First-principles data

TiMnGa2 [Pmmm], (110) surface, 8.8 Å film by MACE-MPA-0 (machine-learned potential) → surface energy γ 1.28 J/m2
TaRu [R-3m], (11-20) surface, film 7.3 angstroms in thickness by MACE-MPA-0 (machine-learned potential) → surface energy γ 2.28 J/m2
ScHfCo2 [Fm-3m], (110) surface, 6.7 Å film by GGA-PBE → surface energy γ 1.78 J/m2
oP10-chromium tetraboride, (010) surface, film 5.4 angstroms in thickness by LDA (remark: doubtful: it includes the strain energy of another functional's geometry) → surface energy γ 4.70 J/m2
Ag3Zn [C2/m], (010) surface, film 7.1 angstroms in thickness by PET-OMat-S (machine-learned potential) → surface energy γ 0.89 J/m2
WGeSi [I4mm], (110) surface, 9.3 Å film by PET-OMat-S (machine-learned potential) → surface energy γ 1.72 J/m2
CoNi2Si6 [P-3m1], (10-10) surface, film 9.8 angstroms in thickness by MACE-MPA-0 (machine-learned potential) → surface energy γ 1.43 J/m2
L12 FeNi3 [Pm-3m], (111) surface, 4.0 Å film by SevenNet-0 (machine-learned potential) → surface energy γ 1.84 J/m2